DFT results

Compound & Functional & Remark & D(0 K) [eV] \\
\hline
gas-phase dissociation Se(vinyl)Cl⁻ → Se(vinyl) + Cl⁻ & ωB97M-V//ωB97X-D3(BJ) & not checked against measurements & 0.58 \\